Simulation summary

| crystal | symmetry | case | method | result | experiment |
|---|---|---|---|---|---|
| ZnAl2O4 | I41/amd | with the lattice vectors of ZnV2O4 | MS-B86bl | computed min. direct gap 3.813 eV | - |
| Cd3STe2 | P1 | - | HSE | computed min. direct gap 1.063 eV | - |
| CsIF | I4/mmm | - | r2SCAN+rVV10 | computed min. direct gap 2.201 eV | - |
| Ba3SrPd4Te4 | C2 | +1.5% (010) biaxial strain, out-of-plane dimension fixed | revM11 | computed min. direct gap 4.907 eV | - |
| Mg2SnSe4 | Fd-3m | -0.8% isotropic strain within the (001) plane | MN15 | computed min. direct gap 2.053 eV | - |
| C4H10Cl2N10Zn | C2/c | at 12 GPa | HISS | computed min. direct gap 6.302 eV | - |
| HfGeSi2O8 | P3 | -1.6% isotropic strain within the (0001) plane | HSE06@PBE | computed min. direct gap 6.505 eV | - |
| C6N6O3 | P21/c | at 2 GPa | HSEsol | computed min. direct gap 4.897 eV | - |
| tetragonal WO3 | P4/ncc | +2.4% uniaxial strain along [100] | r²SCAN | computed min. direct gap 0.888 eV | unstrained WO3 (P21/c): smallest direct gap = 3.5 eV (direct optical gap, photoelectrochemical) |
| Cs2NaTa3O9 | P-3m1 | - | HSE | computed min. direct gap 3.294 eV | - |
| BeSe2 | Pnnm | at 4 GPa | PBE0 | computed min. direct gap 1.976 eV | - |
| InGa2Al3N6 | P3m1 | -0.75% isotropic strain within the (0001) plane | PBE0@PBE | computed min. direct gap 2.976 eV | - |
| Hf2CN4 | P-3m1 | - | r2SCAN0 | computed min. direct gap 4.828 eV | - |
| C4H5IN2O | P-1 | at 2 GPa | HSE06+D3(BJ) | computed min. direct gap 4.700 eV; hole conductivity effective mass (directional harmonic mean) 2.275 m_e | - |
| AgCdAlTe3 | Cm | +1.6% isotropic strain within the (001) plane | DD-PBE0 | computed min. direct gap 0.987 eV | - |
| PbCdF4 | P4/mmm | - | rSCAN | computed min. direct gap 4.089 eV | - |